La3Hg3Bi4 (I-43d) / DFT-r2SCAN / DOS near EF (about ±0.4 eV) 0.544 states/eV per atom
Fr₃NaBrCl₃ (Amm2, orthorhombic) / mBEEF / median energy of optical excitations 10.98 eV
YZr₂Au₄Zn (R3̄m, rhombohedral) / DFT-r2SCAN / volume 20.1 Å^3/atom
HgZn3Se4 (I-42m) / DFT-PBEsol / lowest zone-centre optic mode frequency (negative when imaginary) 41.55 cm⁻¹
Ti₄PdCu (Cmmm, orthorhombic) / optB88-vdW (remark: doubtful: it includes the strain energy of another functional's geometry) / formation energy -0.29 eV/atom
LiNbO3-type magnesium titanium trioxide, under biaxial strain of +2% in the (0001) plane, other dimensions fixed / DD-RSH-CAM / calculated Eg^dir 6.796 eV [expt.: unstrained MgTiO3 (R-3): band gap 3.7 eV (298 K)]
Hf₃ScGe₄Sb₄ (Fmm2, orthorhombic) / DFT-r2SCAN / DOS near EF (about ±0.4 eV) 0.381 states/eV per atom
KSrSb (P4/nmm) / PET-OMAD-S+D3(BJ) (machine-learned potential) / elastic tensor component C44 4.95 GPa / Poisson's ratio (Hill) 0.294 / polycrystalline P-wave velocity 2.899 km/s / aggregate shear-wave velocity VS 1.565 km/s / Debye temperature from elastic constants 152.4 K
SrPb₂Te₃ (P3̄m1, trigonal) / DFT-PBEsol / lowest zone-centre optic mode frequency (negative when imaginary) 46.19 cm⁻¹
SrZn₇O₈ (P3m1, trigonal) / r2SCAN+rVV10 (remark: doubtful: it includes the strain energy of another functional's geometry) / formation energy -1.80 eV/atom
AgAuCu₃In (P3̄m1, trigonal), ordered, space group P3̄m1, 100% unlike pairs / DFT-r2SCAN / DOS near EF (about ±0.4 eV) 0.286 states/eV per atom / relative energy E_rel (reference: P3m1 ordering) 4.168 meV/atom
Mn₁₃Fe₃ (Amm2, orthorhombic) / DFT-r2SCAN (remark: doubtful) / formation energy 0.20 eV/atom
C14H14N4O4 (P-1) / rVV10 (remark: doubtful) / electron effective mass m* 3.76 mₑ
MnNi₅Cu₂ (I4/mmm, tetragonal) / r2SCAN-L / DOS near EF (about ±0.2 eV) 0.703 states/eV per atom / spin polarisation in the vicinity of the Fermi level -29.96 % / largest on-site spin moment 3.340 Bohr magnetons
InLaS2 (R-3m) / r2SCAN+D3(BJ) / DOS near EF (about ±0.2 eV) 0.380 states/eV per atom / Fermi velocity averaged over the Fermi surface 5.148 10⁵ m/s
NbCo4Pt (F-43m), +3% biaxial strain in the (001) plane / DFT-HSE06 / total magnetic moment per atom 1.18 μB/atom
CaZnSiGeN₄ (I4̄, tetragonal), under biaxial strain of +2% in the (001) plane, other dimensions fixed / r2SCAN50 / calculated band gap 6.20 eV
Sr2ZrTiO6 (Fm-3m) / PBEsol+SOC / calculated Eg^dir 2.356 eV
NbWS₂Se₂ (P3̄m1, trigonal) / GFN1-xTB (tight binding) (remark: doubtful: it relaxed to a cell whose proportions differ from the given one's by over 8%) / volume 17.3 Å^3/atom
indium monoantimonide (InSb) (P6̄m2, hexagonal) / HISS+SOC / DOS near EF (about ±0.2 eV) 0.416 states/eV per atom / Fermi velocity averaged over the Fermi surface 12.88 10⁵ m/s
YbPt₅ (Cm, monoclinic), (001) in-plane biaxial strain of +2% / SevenNet-l3i5 (machine-learned potential) (remark: doubtful: the cells may differ in a second way, such as a distortion that only some of them made, so their differences needn't come from the stated change) / volume 18.1 Å^3/atom
Cs₂RuF₆ (P3̄m1, trigonal) / HSEsol / largest on-site spin moment 1.648 Bohr magnetons
Ta2IrAl5 (C2/m), +2.4% uniaxial strain along [010] / DFT-PBEsol / calculated band gap 0.00 eV
Cs₂NaNF₆ (Fm3̄m, cubic), external pressure of 9 GPa / DFT-PBEsol / calculated Eg^dir 3.001 eV